First-principles data

isolated Si⁰–Ag⁰ atom pair, ΔE = E_pair − ΣE_atom, lowest electronic state identified by scalar-relativistic PBE0 (remark: not checked against measurements) → interaction energy (1.1 Å apart) 62.81 eV, interaction energy (1.2 Å apart) 39.26 eV, interaction energy (1.3 Å apart) 24.73 eV, interaction energy (1.4 Å apart) 15.53 eV, interaction energy (1.5 Å apart) 9.525 eV, interaction energy (1.6 Å apart) 5.473 eV
intralayer interstitial Cr in free-standing monolayer MoSe2 (2H phase) by rev-vdW-DF2 (remark: the same atoms are lower as another defect; such values missed their lab check) → transition level above valence band (+2/+1) -0.25 eV, transition level below conduction band (+2/+1) 1.75 eV, transition level relative to the vacuum level (+2/+1) -5.79 eV, transition level above valence band (+1/0) 0.63 eV, transition level below conduction band (+1/0) 0.87 eV, transition level relative to the vacuum level (+1/0) -4.91 eV
clean Co(0001), reaction [C4H7O]* + HfCl4 → Cl* + [C4H7O]HfCl3* at a full inhibitor layer of butanal (bound by butanal → C4H7O* + ½ H2; 6.1 per nm²), 1.47 nm² supercell, gas pressure 10 Pa by transition-state theory on rev-vdW-DF2//r²SCAN+rVV10 (remark: not checked against measurements; a higher saddle may lie on the way; from a constrained structure, not a true saddle; the top may be a constrained point on the way into the layer; with estimated vibrations) → Arrhenius activation energy of the reaction from the adsorbed state (250 °C) 2.99 eV, log10 of the rate constant of the reaction from the adsorbed state in s⁻¹ (250 °C) -16.7, log10 of the reverse rate constant in s⁻¹ (250 °C) 6.1, log10 of the forward rate per site in s⁻¹, ignoring the reverse reaction (250 °C) -27.2
Nb2CAs MAX phase, r2SCAN lattice parameters and atomic positions by r²SCAN+SOC + Boltzmann transport with a constant relaxation time (remark: the same calculation in r2SCAN missed its lab check on Hall coefficients for a constant mean free path) → ordinary weak-field Hall coefficient at 295 K (negative if electron-like) (field along a) -1.62 ×10⁻¹⁰ m³/C, ordinary weak-field Hall coefficient at 295 K (negative if electron-like) (field along c) -1.30 ×10⁻¹⁰ m³/C, ordinary weak-field Hall coefficient at 295 K (negative if electron-like) (averaged over directions) -1.51 ×10⁻¹⁰ m³/C
a-HfO2 slab with 6.7 surface OH per nm², tricarbonyl(trimethylenemethane)ruthenium adsorbed on a full inhibitor layer of (dimethylamino)trimethylsilane (bound by SiMe3(NMe2) + H* → SiC3H9* + C2H7N; 2.5 per nm²), slab cell with a surface area of 1.19 nm² by transition-state theory on ωB97M-V//r²SCAN+rVV10 (remark: not checked against measurements; one patch of a glass that a learned potential made; with estimated vibrations) → Arrhenius activation energy of molecular desorption (250 °C) 0.70 eV, log10 of the rate constant of molecular desorption in s⁻¹ (150 °C) 9.2, log10 of the rate constant of molecular desorption in s⁻¹ (250 °C) 10.8, log10 of the rate constant of molecular desorption in s⁻¹ (350 °C) 11.9
MoCl2* → MoCl* + Cl* on Mo(321) by harmonic transition-state theory on r²SCAN+rVV10//rev-vdW-DF2 (remark: the same calculation in rev-vdW-DF2 missed its lab check on barriers) → log10 of the forward rate constant in s⁻¹ (200 °C) 11.7, log10 of the forward rate constant in s⁻¹ (300 °C) 11.9, log10 of the forward rate constant in s⁻¹ (400 °C) 12.1, log10 of the backward rate constant in s⁻¹ (300 °C, per site at unit coverages) 8.0
I in place of one Mo atom 1.5 Å below the Si-terminated Mo3Si(110) surface, I relaxes off the site by BEEF-vdW on rescaled rev-vdW-DF2 geometries (remark: the same calculation in rev-vdW-DF2 missed its lab check on pure metals; metastable, as the impurity lies lower away from the site) → substitution energy (I taken from gaseous HI minus ½ H2, Mo returned to solid Mo) 1.91 eV, segregation energy (from the like site 4.1 Å deep, negative if this site is favored) -3.40 eV
amorphous SiO2 with 4.1 OH per nm², reaction Ru(tmm)(CO)3 → Ru(tmm)(CO)2* + CO (Ru(tmm)(CO)3 = tricarbonyl(trimethylenemethane)ruthenium) at a full inhibitor layer of pivalic acid (bound by tBuCOOH + OH* → C5H9O2* + H2O; 2.8 per nm²), less one molecule per cell,, 1.45 nm² cell by ωB97M-V//r²SCAN+rVV10 (remark: not checked against measurements; one patch of a glass that a learned potential made; the slab has a lower form) → transition-state energy (relative to the separated reactants) 0.93 eV, activation barrier (from the adsorbed state) 1.69 eV, shift of the transition-state energy by the inhibitor (inhibited less uninhibited surface, each at its best site) 0.09 eV, reaction energy (from the separated reactants to the adsorbed products) 0.44 eV, reaction energy (from the separated reactants to the separated products) 0.75 eV